Calculated properties

When AgCsKSb (P2₁/m) (-3.6% (001) biaxial strain) is calculated with DD-r²SCANH, the computed smallest valence-to-conduction band gap at the same k-point is 2.017 eV.
We ran HSE06+D3(BJ) on Pt₂Se₅TeZr (Cm) and found that its computed smallest valence-to-conduction band gap at the same k-point is 0.658 eV and its harmonic mean of the directional hole effective masses is 0.503 m₀.
We ran HSE06 on Cu2AlInSe4 (I-4) and found that its computed smallest valence-to-conduction band gap at the same k-point is 1.479 eV.
When FrHgLiS₂ (I4̄m2) (strained +2.25% in shear between [110] and [001]) is calculated with HSE06, the computed smallest valence-to-conduction band gap at the same k-point is 2.061 eV.
When BeCd₃S₄ (P4̄3m) (in the unit cell of BeZn₃S₄) is calculated with HISS, the computed smallest valence-to-conduction band gap at the same k-point is 3.925 eV.
When GeN₂O₈Sr (C2/m) is calculated with PBEsol, the computed smallest valence-to-conduction band gap at the same k-point is 2.735 eV.
As measured, unstrained BeSe (zincblende, F-43m) has a smallest direct gap of 5.5 eV (direct gap at zone centre). When wurtzite beryllium selenide (P6₃mc) (+3% (112̄0) biaxial strain) is calculated with DD-r²SCANH, the computed smallest valence-to-conduction band gap at the same k-point is 5.199 eV.
Measurements on Zn0.6Mg0.4O (alloy, wurtzite, P63mc) find an optical gap of 4.35 eV (film, 298 K, direct-gap plot, excitonic edge, barrier layer, optical transmittance). We ran HSE06 on Mg2Zn3O5 (I-4m2) and found that its computed smallest valence-to-conduction band gap at the same k-point is 3.125 eV.